Computed values

formula & space group & functional & result \\
\hline
InPd2SnSr & P4/nmm & r²SCAN & C_abs/V of a small sphere in water (400–700 nm) 38 μm²/μm³; C_abs/V of a small sphere in water (700–1350 nm) 4.3 μm²/μm³ \\
BaF8Sn2V & P-1 & r2SCAN+U shifted to the HSE06 gap & principal refractive index at 589 nm (39° from a) 1.69; RI at 589 nm (vibration direction 43° from b) 1.78; refractive index (589 nm, nearly ⊥ ab plane) 2.10 \\
La3N6NbY2 & C2/m & r²SCAN & 450 nm reflectance 25 %; 550 nm reflectance 24 %; 633 nm reflectance 15 %; 650 nm reflectance 13 % \\
Ti2Fe4Ga3 & P-3m1 & r²SCAN & 3d orbital population per Ti atom (occupied states) 3.0; occupied Ti 3d band center relative to the Fermi level -1.77 eV; 3d orbital population per Fe atom (occupied states) 6.9; occupied Fe 3d band center relative to the Fermi level -1.94 eV; 4s orbital population per Ga atom (occupied states) 1.1; occupied Ga 4s band center relative to the Fermi level -7.40 eV \\
Au4InSb & P2/c & r²SCAN & 5s orbital population per Sb atom (occupied states) 1.8; occupied Sb 5s band center relative to the Fermi level -9.39 eV; 5p orbital population per Sb atom (occupied states) 3.4; occupied Sb 5p band center relative to the Fermi level -3.78 eV \\
AlCr3Te8V & R3m & HSE & theoretical Eg 0.0 eV \\
CCo2SnY2 & Immm & r²SCAN & average Bader volume of Y 16.1 Å3; average Bader volume of Co 17.9 Å3; average Bader volume of Sn 26.6 Å3; average Bader volume of C 14.1 Å3 \\
CrF4Mg & C2/c & r2SCAN+U & band-gap shift per unit pressure -34.9 meV/GPa; theoretical change in band gap per unit volumetric strain 1.86 eV; theoretical rate of change of the minimum vertical gap with the natural logarithm of volume 1.85 eV; logarithmic derivative of the magnetic moment with respect to volume 0.04; B 53.3 GPa \\
ordered Ba3SiI1.5Br0.5 & C2/m & r2SCAN+rVV10 & electronic density of states N(EF) with SO coupling 0.14 per eV per atom \\
Ba4O12PtTi3 & P3m1 & r2SCAN+SOC & SOC-induced valence-band spin splitting 0.00 meV; conduction-band spin splitting 0.00 meV \\
Sr2N (strontium subnitride) & P-3m1 & r2SCAN+rVV10 & plasma frequency 2.66 eV; r.m.s. Fermi speed 5.33 ×10⁵ m/s; electrical resistivity times electron MFP 37.0 ×10⁻¹⁶ Ω m²; lowest free-carrier plasma energy 1.03 eV; maximum plasma energy ħω_p 3.18 eV; best-axis ρλ 25.9 ×10⁻¹⁶ Ω m² \\
Ge6NV10 & P-31m & r²SCAN & N NQCC (absolute value) 0.218 MHz; highest pure quadrupole resonance frequency of nitrogen 0.163 MHz \\